At the SCAN+rVV10 level, a sheet of MgSn3O4 shows an E_vac − E_CBM of 2.7 eV.
At the r2SCAN+rVV10 level, a nanosheet of PbCdBr2I2 (C2/m, no. 12) (2-layer) shows an E_vac − E_CBM of 3.7 eV.